Calculations on Mn2PdPt in I4/mmm with DFT-r2SCAN yield a theoretical E_gap of 0.00 eV.
Calculations on Sr4N2Te in R-3m with DFT-HSE06 yield a theoretical E_gap of 0.00 eV.
Calculations on Co4O(PO4)2Cl in Pmn2_1 with r2SCAN+U yield a theoretical E_gap of 1.10 eV.
With DFT-HSE06, we obtain for Cs3AgO in P6_3/mmc a theoretical E_gap of 2.20 eV.